Calculated properties

According to LAK on r2SCAN geometries, InGaZnO4 (space group R3m) doped with 1.4×10²¹ cm⁻³ Mn on 11.1% of the In sites (crystal with separate Ga and Zn layers, neutral dopants in a periodic supercell, undoped r2SCAN lattice parameters, without SOC) (remark: not checked against measurements) has an impurity scattering potential for electrons (rms matrix element times cell volume) at q = 0.73 Å⁻¹ and 1.51 eV from the conduction band edge of 27 eV Å³.

At the LAK on r2SCAN geometries level, InGaZnO4 (space group R3m) doped with 1.4×10²¹ cm⁻³ B on 11.1% of the In sites (crystal with separate Ga and Zn layers, neutral dopants in a periodic supercell, undoped r2SCAN lattice parameters, Cs site symmetry, without SOC) (remark: not checked against measurements; another form is close in energy, and other methods may prefer it) shows an impurity scattering potential for electrons (rms matrix element times cell volume) at q = 0.73 Å⁻¹ and 1.51 eV from the conduction band edge of 85 eV Å³.